Computed values

La2YSn [P4/mmm], neutral Y-on-Sn antisite, 32-atom cell | HISS | density of states within about 0.4 eV of the Fermi level 0.936 states/eV per atom
BiHf2Pt9 [P4/mmm] | r²SCAN+SOC | density of states within about 0.4 eV of the Fermi level 0.407 states/eV per atom
Hf2NiSi2 [C2/m], neutral Hf vacancy (8-fold site), 30-atom cell | DFT (r2SCAN) (remark: doubtful: the average over energy may be far from the value at the Fermi level itself, and can even change the other way) | density of states within about 0.4 eV of the Fermi level 0.462 states/eV per atom
La8Rh5Ag [I-4], Ir substituting for Rh (site 2 of 2), 1 in 10 | MS-B86bl | density of states within about 0.4 eV of the Fermi level 0.608 states/eV per atom
SnTa3 [P4/mmm], point defect Bi_Sn, 1 of 8 replaced | hybrid DFT (HSE06) | density of states within about 0.4 eV of the Fermi level 0.566 states/eV per atom
mu-phase Ni7Ta6 | DFT (PBEsol) | density of states within about 0.4 eV of the Fermi level 1.002 states/eV per atom | shear modulus (Hill average) 109.1 GPa | Young's modulus (Hill average) 283.9 GPa | elastic constant C11 400.8 GPa | elastic constant C12 172.4 GPa | elastic constant C13 144.0 GPa
Au2BaCaMg [I-4m2], point defect Zn_Mg, 1 of 5 replaced | DFT (PBEsol) | density of states within about 0.4 eV of the Fermi level 0.612 states/eV per atom
tetragonal Pt2Si, point defect Bi_Pt, 1 of 32 replaced | rev-vdW-DF2 | density of states within about 0.4 eV of the Fermi level 0.330 states/eV per atom